{"formula": "a-InGaO (In:Ga = 1:5)", "case": "Ga atom (bonded to 5 O at 1.84 to 2.07 Å), sample 6, generated by quenching, no defect introduced", "xc": "LAK on r²SCAN geometries", "remark": "such values missed their lab check; a learned potential made the glass", "nuclear quadrupole coupling constant C_Q of ⁷¹Ga [MHz]": -14.6}
{"formula": "one carbon atom introduced into the amorphous Al₆₀Ti₄₀ structure", "case": "in one cell, at the highest saddle of the easiest endless path, with nearby atoms Al 1.99, Ti 2.01, Ti 2.02, Al 2.03 Å away, without zero-point energy", "xc": "r²SCAN", "remark": "not checked against measurements; for H in metallic glasses such barriers are mostly above the measured ones; a learned potential made the glass", "permeation activation energy E_perm per atom, with bulk diamond as carbon reference [eV]": 0.78, "diffusion activation energy ED [eV]": 1.78}